First-principles data

Task: estimate the ωB97M-V/C-PCM//B3LYP-D4 result for the aq. reaction producing Si(OH)2(SiH3)(SnH3) + SiH4 from H2O + Si(OH)(SiH3)2(SnH3) (solutes in molecular (undissociated) form, 1 M in pure water, implicit solvation only) (remark: checked against only a few measurements).
Answer: Gibbs energy of reaction at 25 °C -102.5 kJ/mol

Q: What does LC-ωPBE-D3(BJ)/SMD//B3LYP-D4 give for the aq. reaction producing CH3COOH + Si(OH)2(GeH3)(OGeH3) from CH3C(O)OOH + Si(OH)2(GeH3)2 (solutes in molecular (undissociated) form, 1 M in pure water, implicit solvation only) (remark: checked against only a few measurements)?
A: The Gibbs energy of reaction at 25 °C is -467.8 kJ/mol.

Q: What does ωB97M-V/C-PCM//B3LYP-D4 give for the aqueous reaction H2O + H8O13Si8 (SMILES O[Si]12O[SiH]3O[SiH]4O[SiH]5O[SiH](O3)O[SiH](O[SiH](O5)O[SiH](O4)O1)O2) → H10O14Si8 (SMILES O[SiH]1O[SiH]2O[SiH]3O[SiH](O1)O[SiH]1O[SiH](O3)O[SiH](O2)O[Si](O)(O)O1) (undissociated molecules at 1 mol/L in pure water, no explicit solvent) (remark: checked against only a few measurements)?
A: The Gibbs energy of reaction at 25 °C is 21.6 kJ/mol.

Q: What does ωB97M-V/SMD//B3LYP-D4 give for the reaction HF + Ti(OH)3(OTi(OH)3) → TiF(OH)3 + Ti(OH)4 in aqueous solution (solutes in molecular (undissociated) form, 1 M in pure water, implicit solvation only) (remark: checked against only a few measurements; the continuum hydrates HF too weakly)?
A: The Gibbs energy of reaction at 25 °C is -37.7 kJ/mol and the electronic energy of reaction is -18.0 kJ/mol.

Q: What does ωB97M-V/C-PCM//B3LYP-D4 give for the aqueous reaction H2O2 + H14Si9 (SMILES [SiH2]1[SiH]2[SiH2][SiH]3[SiH2][SiH]1[SiH2][SiH]3[SiH2]2) → H2O + H14OSi9 (SMILES O1[SiH]2[SiH2][SiH]3[SiH2][SiH]1[SiH2][SiH]([SiH2]2)[SiH2]3) (undissociated molecules at 1 mol/L in pure water, no explicit solvent) (remark: checked against only a few measurements)?
A: The Gibbs energy of reaction at 25 °C is -471.9 kJ/mol.

Q: What does LC-ωPBE-D3(BJ)/SMD//B3LYP-D4 give for the aq. reaction producing GeHF2(SiH3) + SiH4 from HF + GeHF(SiH3)2 (solutes in molecular (undissociated) form, 1 M in pure water, implicit solvation only) (remark: checked against only a few measurements; the continuum hydrates HF too weakly)?
A: The Gibbs energy of reaction at 25 °C is -48.9 kJ/mol.

Q: What does PBE0-D3(BJ)/SMD//B3LYP-D4 give for the aq. reaction producing HF + SiF(OH)3 from H2O + SiF2(OH)2 (solutes in molecular (undissociated) form, 1 M in pure water, implicit solvation only) (remark: checked against only a few measurements; the continuum hydrates HF too weakly)?
A: The Gibbs energy of reaction at 25 °C is 27.6 kJ/mol.

Q: What does PBE0-D3(BJ)/SMD//B3LYP-D4 give for the conversion of Ga(OH)2(OGaF(OH)(H2O))(H2O) into GaFCl(OH)(H2O) and Ga(OH)3(H2O) by reaction with HCl in water (solutes in molecular (undissociated) form, 1 M in pure water, implicit solvation only) (remark: checked against only a few measurements)?
A: The Gibbs energy of reaction at 25 °C is -25.1 kJ/mol.

Task: estimate the LC-ωPBE-D3(BJ)/SMD//B3LYP-D4 result for the aq. reaction producing GeHF2(GeH3) + GeH4 from HF + GeHF(GeH3)2 (solutes in molecular (undissociated) form, 1 M in pure water, implicit solvation only) (remark: checked against only a few measurements; the continuum hydrates HF too weakly).
Answer: Gibbs energy of reaction at 25 °C -37.6 kJ/mol

Task: estimate the r2SCAN-D4/SMD//B3LYP-D4 result for the aqueous reaction Si(OH)3(C≡CH) + HF → C2H2 + SiF(OH)3 (solutes in molecular (undissociated) form, 1 M in pure water, implicit solvation only) (remark: checked against only a few measurements; the continuum hydrates HF too weakly).
Answer: Gibbs energy of reaction at 25 °C -102.7 kJ/mol

Task: estimate the ωB97M-V/C-PCM//B3LYP-D4 result for the aqueous reaction HBr + Sn(OH)3(OSn(OH)3) → SnBr(OH)3 + Sn(OH)4 (undissociated molecules at 1 mol/L in pure water, no explicit solvent) (remark: checked against only a few measurements).
Answer: Gibbs energy of reaction at 25 °C -72.2 kJ/mol

Q: What does ωB97M-V/SMD//B3LYP-D4 give for the aq. reaction producing H2O + Si(OH)2(PH2)(SiH3) from H2O2 + SiH(OH)(PH2)(SiH3) (solutes in molecular (undissociated) form, 1 M in pure water, implicit solvation only) (remark: checked against only a few measurements)?
A: The Gibbs energy of reaction at 25 °C is -436.7 kJ/mol and the electronic energy of reaction is -454.2 kJ/mol.